wurtzite AlN (P63mc), Hf on Al's site next to Hf on Al's site, charge +1, spin 1/2, about Cs symmetry, nucleus: N with 3 Al at 1.88 to 1.89 Å and 1 Hf at 2.08 Å, 2.08 Å from the atom with the most spin, mean of 2 alike by DFT-HSE06 -> isotropic hyperfine parameter A_iso of ¹⁴N 7.68 MHz, axial part b of the ¹⁴N hyperfine interaction (A∥ = a_iso + 2b) 1.46 MHz, ¹⁴N nuclear quadrupole coupling constant -0.94 MHz, η 0.04, spin-up minus spin-down electron count in the atom's Voronoi cell 0.030 electrons, s-orbital spin population in the atom's PAW sphere 0.003 electrons
α-cristobalite SiO2(101) at a hydroxyl coverage of 4.9 nm⁻² (one OH per silanol Si), reaction O-BCl2* + H2 → O-BHCl* + HCl (co-reactant's ligand exchange; following O-H* + BCl3 → O-BCl2* + HCl; the grafted B is bonded to one O of the surface), 1.63 nm² supercell by r2SCAN+rVV10 -> saddle-point distance R(H···Cl) of the bond formed in the reaction 1.59 angstrom, saddle-point distance R(B···H) of the bond formed in the reaction 1.31 angstrom, H-H distance at the transition state (a bond that the reaction breaks) 1.02 Å, TS bond length of the scissile B-Cl bond 2.19 angstrom, lower bound on the magnitude of the TS imaginary frequency 829 cm^-1
polar Pca2_1 ZrO2(111) slab between the (0001) faces of two ruthenium electrodes shorted together, 10 cation layers thick, hcp Ru strained to match the film, abrupt interfaces, single domain, polarization relative to cubic fluorite by RPBE on r2SCAN+rVV10 geometries (remark: the same calculation in r2SCAN+rVV10 missed its lab check; includes any change in the interface's bonding) -> electron barrier change ΔΦn upon polarization switching (away from the electrode minus toward it) -0.22 eV
AlN, layered hexagonal, buckling suppressed by constraint, cation-site dopants Mg (8.33%) and Ti (8.33%), pinned to the wurtzite polymorph's (0001) surface mesh, biaxial in-plane strain of +2%, cation disorder from a single Al40Mg4Ti4N48 SQS by DFT (LDA) (remark: not checked against measurements) -> relative energy with respect to the wurtzite film 148.0 meV per formula unit
second transition state in the aqueous cleavage of the Si-Si bond of SiH-Si at a corner of a ten-atom cage cut from silicon and capped with H, as on a (111) face (a cluster model of silicon) by water (helped by H3PO4), 3 further explicit waters, etchant at 1 mol/L, associative path; at this point: Si-Si breaks by ωB97M-V/SMD//B3LYP-D4 -> WBI(Si–Si_leaving) 0.24, partial charge on the central Si from IAO population analysis 0.61 e, IAO atomic charge on the departing Si atom -0.26 e
Ir(CH2CHCHCH2)Cp adsorbed on Ir(211) precovered with 5.5 H per nm², 1.82 nm² cell by r2SCAN+rVV10//rev-vdW-DF2 (remark: the same calculation in rev-vdW-DF2 missed its lab check on clean surfaces) -> formation energy (against Ir(CH2CHCHCH2)Cp(g)) -3.86 eV, change in adsorbate binding energy from the clean surface (positive = weakened, negative = strengthened) 1.25 eV
a shorted capacitor of polar (Pca21) Hf0.5Zr0.5O2 (001) between O-ended RuO2(100) electrodes, 8 cation planes thick, ordered alloy, rutile RuO2 strained to fit the film, abrupt single-domain model, polarization counted from cubic fluorite, with 1 O added for each outermost cation at its top interface, polarized toward the top interface by PBEsol with a finer k-mesh on r2SCAN+rVV10 geometries (remark: the same calculation in HSE06 missed its lab check; carriers spilled into the film in r2SCAN+rVV10, so barriers and fields reflect a pinned band edge, not the interface) -> electron Schottky barrier height with polarization pointing away from the interface 3.13 eV, n-type SBH (polarization into the interface) 4.57 eV, φBp at the interface where P points from the electrode into the film 0.97 eV, EF − EV at the interface that the polarisation points towards -0.47 eV
ruthenium dioxide (P42/mnm), rutile structure, uniaxial tensile stress along [100] by RPBE (remark: the same calculation in r2SCAN missed its lab check; in r2SCAN an instability sets in before the peak) -> ideal tensile strength σ_ideal at the first Cauchy stress maximum 35.7 GPa
amorphous Ga-Zn oxide (Ga:Zn = 1:1), O atom (bonded to 1 Ga and 2 Zn; 3.92 Å from the defect) at interstitial H (charge -1; as a hydroxyl; nearest metals Zn at 2.4 Å, Ga at 2.5 Å, Ga at 2.6 Å, Zn at 2.6 Å and Ga at 2.9 Å) by LAK on r2SCAN geometries (remark: such values missed their lab check; a learned potential made the glass; metals trap two of the electrons) -> oxygen-17 quadrupolar coupling C_Q 4.75 MHz
bare Pd(111), surface Pd atom (bonded to 9 Pd, and to In of the adsorbate; level with the adsorbate-free surface's top heavy atom; one of 3 alike) beside reacted InMe3 (split into CH3In (on Pd) and 2 × CH3 (on Pd)), coverage 0.95 per nm² by r2SCAN ΔSCF on r2SCAN+rVV10 geometries (remark: its lab check passed, but had no case like this; other products may be lower) -> binding energy of the Pd 3d5/2 photoemission line (zero at the Fermi level, calibrated using one measured line) 335.29 eV, ΔBE(Pd 3d5/2) vs. the substrate peak 0.21 eV, Pd 3d5/2 XPS shift due to initial-state effects, measured from the substrate's own peak -0.16 eV, screening component of the substrate-referenced palladium 3d5/2 binding-energy shift 0.37 eV
bixbyite indium oxide, Tc dopant on an In site, In site in a shell of 6 O, mean radius 2.19 Å, charge states +2 and +1 with net moments of 2 μB and 3 μB respectively, the +1 state being metastable by DD-r2SCAN (remark: such values missed their lab check) -> Eem for electron capture at q = +2 (vertical, if radiative) 0.36 eV, E_abs for electron photoemission to the conduction band from q = +1 (vertical) 2.76 eV
zinc-blende aluminum arsenide, migration of the Ga_Al–V_Al pair, path: the lowest for long-range travel, charge -3 by DFT-PBEsol (remark: not checked against measurements) -> diffusion barrier 1.67 eV
solute F at the asymmetric Σ75 (3 -4 0)/(2 -11 10) interface between two CsCl-type NiAl grains misoriented by 52.2°, lowest-energy configuration from the search, coverage 3.25 nm⁻² by DFT-PBEsol (remark: not checked against measurements; the solute changed the boundary's structure; counted from an added atom in the bulk, though it's lower there on a host's site; a lower structure may exist) -> segregation energy from an interstitial site in bulk NiAl (negative if bound) (mean per solute atom) -3.32 eV
Au_i in a-SiN:H ([H] = 20 at.%), defect charge +1, energetically preferred site of each cell, arithmetic mean over cells by DFT-r2SCAN (remark: the glass is a bond-switching model; the guest binds to a flaw of the glass in some cells) -> Bader effective charge of Au, positive for electron loss -0.68 e, N↑ − N↓ 0.0 μB
cyclo[CH2CH2CH2CH2CH2]* on Pt(111) by detailed balance with unit sticking on r2SCAN+rVV10//rev-vdW-DF2 (remark: the same calculation in rev-vdW-DF2 missed its lab check on binding energies) -> log10 k_des(200 °C) in s⁻¹ 7.6, log10 k_des(300 °C) in s⁻¹ 9.0, log10 k_des(400 °C) in s⁻¹ 10.0
the aqueous cleavage of the Al-Sb bond of AlCl2(H2O)-SbH2 (a cluster model of AlSb) by OH⁻, 3 further explicit waters, etchant at 1 mol/L, hydrolysis by ωB97M-V/SMD//B3LYP-D4 (remark: this method missed its lab check; the metal has fewer neighbors than in many solids, so may react far more easily than its film; the metal may hold too few waters; ωB97M-V's barriers on metals are below measured ones) -> free energy of activation ΔG_act (25 °C, max. rise from reactants or any prior minimum) 21.3 kJ mol⁻¹, log10 of the pseudo-first-order Eyring rate constant per bond in s⁻¹ at 25 °C and 1 mol/L etchant 9.1